FeCo2BSn in P4/mmm, tetragonal; PET-OMat-S (machine-learned potential); G_VRH 91.10 GPa; Hill-averaged Young's modulus 232.6 GPa; elastic constant C11 366.1 GPa; elastic constant C12 80.56 GPa; elastic constant C13 78.07 GPa; elastic constant C33 356.5 GPa
Pb2Cd2Se2TeS in Pc, 2 + 2 superlattice; PET-OMAD-S (machine-learned potential); G_VRH 9.98 GPa; Hill-averaged Young's modulus 27.86 GPa; Poisson's ratio ν_H in the Hill approximation 0.396; aggregate compressional wave velocity V_P 2.750 km s⁻¹; polycrystalline shear wave velocity 1.141 km s⁻¹; θ_D from elastic constants 129.9 K
Cd2ZnSe2Te in Imm2; SevenNet-0 (machine-learned potential); G_VRH 13.20 GPa; Hill-averaged Young's modulus 35.92 GPa; maximum phonon frequency at Γ (simulation cell) 182.7 1/cm; Poisson's ratio ν_H in the Hill approximation 0.361; aggregate compressional wave velocity V_P 3.363 km s⁻¹; polycrystalline shear wave velocity 1.570 km s⁻¹
ZrTiSiGe in Pm, monoclinic, 1:1 superlattice; PET-OMat-S (machine-learned potential); G_VRH 77.07 GPa; Hill-averaged Young's modulus 193.8 GPa; maximum phonon frequency at Γ (simulation cell) 359.0 1/cm